Computed values

Crystal; Symmetry; Method; Real part of the dielectric constant at a wavelength of 633 nm; ε2 at 633 nm
AsRh₄Sb₃; Pm; r2SCAN; 7.3; 21